With PBEsol, quasi-harmonic to first order, we obtain for SmCd2 (space group P6/mmm) an α_L (directional mean, 300 K, PBEsol) of 19.7 ppm/K, an average Grüneisen parameter at room temperature (PBEsol) of 1.75 and a PBEsol thermal pressure coefficient at room temperature of 3.04 MPa/K.

With PBEsol, quasi-harmonic to first order, we obtain for samarium niobate (SmNbO4) (space group C2/c) an α_L (directional mean, 300 K, PBEsol) of 10.0 ppm/K, a DFT-PBEsol average linear TEC in the range 300–1000 K of 11.1 ppm/K, an average Grüneisen parameter at room temperature (PBEsol) of 1.66 and a PBEsol thermal pressure coefficient at room temperature of 4.16 MPa/K.

With PBEsol, quasi-harmonic to first order, we obtain for CaNbN2 (space group R-3m) an α_L (directional mean, 300 K, PBEsol) of 10.6 ppm/K, a DFT-PBEsol average linear TEC in the range 300–1000 K of 12.0 ppm/K and an average Grüneisen parameter at room temperature (PBEsol) of 2.26.

With PBEsol, quasi-harmonic to first order, we obtain for Al3Ge5Si2As2 (space group P-4m2) an α_L (directional mean, 300 K, PBEsol) of 4.2 ppm/K, a DFT-PBEsol average linear TEC in the range 300–1000 K of 5.0 ppm/K, an average Grüneisen parameter at room temperature (PBEsol) of 0.53 and a PBEsol thermal pressure coefficient at room temperature of 0.88 MPa/K.

With PBEsol, quasi-harmonic to first order, we obtain for Al4NbCN4 (space group P3m1) an α_L (directional mean, 300 K, PBEsol) of 3.8 ppm/K, a DFT-PBEsol average linear TEC in the range 300–1000 K of 5.5 ppm/K, an average Grüneisen parameter at room temperature (PBEsol) of 0.97 and a PBEsol thermal pressure coefficient at room temperature of 2.44 MPa/K.

With PBEsol, quasi-harmonic to first order, we obtain for antiperovskite Ni3InN an α_L (directional mean, 300 K, PBEsol) of 11.6 ppm/K, a DFT-PBEsol average linear TEC in the range 300–1000 K of 12.8 ppm/K and an average Grüneisen parameter at room temperature (PBEsol) of 2.16.

Calculations on SmPaC2 (space group R-3m) with PBEsol, quasi-harmonic to first order yield an α_L (directional mean, 300 K, PBEsol) of 6.8 ppm/K, a DFT-PBEsol average linear TEC in the range 300–1000 K of 7.2 ppm/K, an average Grüneisen parameter at room temperature (PBEsol) of 1.37 and a PBEsol thermal pressure coefficient at room temperature of 3.01 MPa/K.

With PBEsol, quasi-harmonic to first order, we obtain for AgZn3 (space group P63/mmc) an α_L (directional mean, 300 K, PBEsol) of 22.3 ppm/K and an average Grüneisen parameter at room temperature (PBEsol) of 2.48.

With PBEsol, quasi-harmonic to first order, we obtain for Zr2NbC3 (space group P-3m1) an α_L (directional mean, 300 K, PBEsol) of 5.7 ppm/K, a DFT-PBEsol average linear TEC in the range 300–1000 K of 6.8 ppm/K, an average Grüneisen parameter at room temperature (PBEsol) of 1.72 and a PBEsol thermal pressure coefficient at room temperature of 4.44 MPa/K.

With PBEsol, quasi-harmonic to first order, we obtain for Ho3AlC (space group Pm-3m) an α_L (directional mean, 300 K, PBEsol) of 7.5 ppm/K, a DFT-PBEsol average linear TEC in the range 300–1000 K of 8.0 ppm/K and an average Grüneisen parameter at room temperature (PBEsol) of 1.11.

Calculations on LuNiCd5 (space group Cmcm) with PBEsol, quasi-harmonic to first order yield an α_L (directional mean, 300 K, PBEsol) of 19.5 ppm/K, an average Grüneisen parameter at room temperature (PBEsol) of 2.10 and a PBEsol thermal pressure coefficient at room temperature of 4.38 MPa/K.

Calculations on Pd3Tl2Te2 (space group R-3m) with PBEsol, quasi-harmonic to first order yield an α_L (directional mean, 300 K, PBEsol) of 20.0 ppm/K and an average Grüneisen parameter at room temperature (PBEsol) of 1.90.

With PBEsol, quasi-harmonic to first order, we obtain for ThPaC2 (space group R-3m) an α_L (directional mean, 300 K, PBEsol) of 6.1 ppm/K, a DFT-PBEsol average linear TEC in the range 300–1000 K of 6.7 ppm/K, an average Grüneisen parameter at room temperature (PBEsol) of 1.29 and a PBEsol thermal pressure coefficient at room temperature of 2.84 MPa/K.

With PBEsol, quasi-harmonic to first order, we obtain for Th2IrGe2 (space group C2/m) an α_L (directional mean, 300 K, PBEsol) of 8.3 ppm/K, a DFT-PBEsol average linear TEC in the range 300–1000 K of 8.1 ppm/K and an average Grüneisen parameter at room temperature (PBEsol) of 1.53.

With PBEsol, quasi-harmonic to first order, we obtain for LiRh2Sb (space group Fm-3m) an α_L (directional mean, 300 K, PBEsol) of 10.3 ppm/K, a DFT-PBEsol average linear TEC in the range 300–1000 K of 11.1 ppm/K, an average Grüneisen parameter at room temperature (PBEsol) of 1.94 and a PBEsol thermal pressure coefficient at room temperature of 5.14 MPa/K.

With PBEsol, quasi-harmonic to first order, we obtain for LaRuSi3 (space group I4mm) an α_L (directional mean, 300 K, PBEsol) of 8.5 ppm/K, a DFT-PBEsol average linear TEC in the range 300–1000 K of 9.3 ppm/K and an average Grüneisen parameter at room temperature (PBEsol) of 1.49.

Calculations on PaOs2 (space group I-42d) with PBEsol, quasi-harmonic to first order yield an α_L (directional mean, 300 K, PBEsol) of 7.5 ppm/K, a DFT-PBEsol average linear TEC in the range 300–1000 K of 7.8 ppm/K and an average Grüneisen parameter at room temperature (PBEsol) of 2.38.

Calculations on LiSnSb (space group R3m) with PBEsol, quasi-harmonic to first order yield an α_L (directional mean, 300 K, PBEsol) of 28.7 ppm/K, an average Grüneisen parameter at room temperature (PBEsol) of 1.34 and a PBEsol thermal pressure coefficient at room temperature of 2.10 MPa/K.

With PBEsol, quasi-harmonic to first order, we obtain for Zr3Nb2Si3B (space group P63/mcm) an α_L (directional mean, 300 K, PBEsol) of 6.2 ppm/K, a DFT-PBEsol average linear TEC in the range 300–1000 K of 6.9 ppm/K, an average Grüneisen parameter at room temperature (PBEsol) of 1.44 and a PBEsol thermal pressure coefficient at room temperature of 3.25 MPa/K.

Calculations on Mg2Pd6B (space group Fm-3m) with PBEsol, quasi-harmonic to first order yield an α_L (directional mean, 300 K, PBEsol) of 10.5 ppm/K, a DFT-PBEsol average linear TEC in the range 300–1000 K of 11.2 ppm/K, an average Grüneisen parameter at room temperature (PBEsol) of 1.85 and a PBEsol thermal pressure coefficient at room temperature of 4.87 MPa/K.

With PBEsol, quasi-harmonic to first order, we obtain for V5P3 (space group P6_3/mcm) an α_L (directional mean, 300 K, PBEsol) of 8.0 ppm/K, a DFT-PBEsol average linear TEC in the range 300–1000 K of 9.1 ppm/K, an average Grüneisen parameter at room temperature (PBEsol) of 1.72 and a PBEsol thermal pressure coefficient at room temperature of 5.14 MPa/K.

Calculations on TmTl7 (space group Fm-3m) with PBEsol, quasi-harmonic to first order yield an α_L (directional mean, 300 K, PBEsol) of 25.5 ppm/K and an average Grüneisen parameter at room temperature (PBEsol) of 2.26.

Calculations on LuTiN2 (space group R-3m) with PBEsol, quasi-harmonic to first order yield an α_L (directional mean, 300 K, PBEsol) of 8.0 ppm/K, a DFT-PBEsol average linear TEC in the range 300–1000 K of 9.4 ppm/K and an average Grüneisen parameter at room temperature (PBEsol) of 1.86.

With PBEsol, quasi-harmonic to first order, we obtain for CaPdH2 (space group P4/mmm) an α_L (directional mean, 300 K, PBEsol) of 14.2 ppm/K, a DFT-PBEsol average linear TEC in the range 300–1000 K of 18.3 ppm/K and an average Grüneisen parameter at room temperature (PBEsol) of 1.33.